Computed values

Crystal, Symmetry, Functional, Result
CsNaWS₄, P2₁/m, r2SCAN+rVV10, mean Bader effective charge Q_B of Cs 0.84 e; mean Bader effective charge Q_B of Na 0.88 e; mean Bader effective charge Q_B of W 1.81 e; mean Bader effective charge Q_B of S -0.88 e
Gd₃BiRu₄O₁₄, R3̄m, r²SCAN, ΔH_f -2.10 eV per atom
Mn₂TaSe₄, P1̄, r²SCAN, spin polarization at E_F 95 %
HgSe (mercury(II) selenide), P4₂/mnm, r2SCAN+rVV10, real relative permittivity (n² − k²) at 633 nm 9.3; imaginary dielectric function ε_2(633 nm) 4.0
La₃MgPt, C2/m, r²SCAN, elastic modulus c11 41.2 GPa; elastic modulus c12 20.9 GPa; elastic modulus c13 28.7 GPa; elastic modulus c22 72.4 GPa; elastic modulus c23 32.1 GPa; elastic modulus c33 58.9 GPa
TaPd₅, C2/m, r²SCAN, elastic modulus c44 69.6 GPa; elastic modulus c55 64.6 GPa; elastic modulus c66 74.0 GPa; elastic modulus c15 29.9 GPa; elastic modulus c25 -38.9 GPa; elastic modulus c35 0.7 GPa
MnCrO₃, P1̄, r2SCAN+U, Pugh ratio (K/G) 2.13; P-wave velocity V_P 7.99 km s⁻¹; transverse sound velocity 4.29 km s⁻¹; mean sound speed 4.79 km s⁻¹; Debye temperature (Θ_D) 662 K; minimum phonon thermal conductivity 2.0 W/mK
SrBi₂F₈, C2/m, r²SCAN, n-type DOS effective mass 1.5 mₑ; N_C (300 K) 4.5e+19 per cm³; energy separation to the next conduction band 1.12 eV; effective mass (holes) 2.0 mₑ; hole DOS mass m_dh 3.2 mₑ; effective density of states in the valence band at 300 K 1.4e+20 per cm³
CaY₅As₆, C2/m, r2SCAN+rVV10, V/N 24.7 Å³/atom
Cu₂NiO₄, Fdd2, r2SCAN+U, mean Bader effective charge Q_B of Cu 1.27 e; mean Bader effective charge Q_B of Ni 1.40 e; mean Bader effective charge Q_B of O -0.98 e
Na₄CePu₃S₈, R3̄m, r²SCAN, Pu–S nearest-neighbor distance 2.81 Å; Ce–S nearest-neighbor distance 2.84 Å; Na–S nearest-neighbor distance 2.94 Å
Pd₆Au₅Bi, Immm, r²SCAN, orbital-resolved DOS at E_F for Pd 4d (eV⁻¹ per Pd atom) 0.26; orbital-resolved DOS at E_F for Au 5d (eV⁻¹ per Au atom) 0.11; orbital-resolved DOS at E_F for Bi 6s (eV⁻¹ per Bi atom) 0.11; orbital-resolved DOS at E_F for Bi 6p (eV⁻¹ per Bi atom) 0.38